First-principles data

MACE-MPA-0 (machine-learned potential) predicts that Ti3Co3NiPtAl2 (Cm, No. 8) (uniaxial ε_[010] = -3.6%, ε⊥ = 0) has a strain energy per atom of 15.66 meV/atom and a σ (uniaxial, tension positive) of -10.95 GPa. HSE06 hybrid DFT predicts that tungsten diarsenide (C2/m, No. 12) ((100)-plane biaxial strain: +2.4%) has a theoretical bandgap of 0.00 eV. PET-OMat-S (machine-learned potential) gives W3BC3 (Imm2, No. 44) an average volume per atom of 10.3 Å3/atom. DFT (PBEsol) gives Zr3Co8In intermetallic (P3m1, No. 156) (FM) a lowest Γ-point phonon frequency excluding acoustic modes (imaginary reported as negative) of 91.97 cm-1.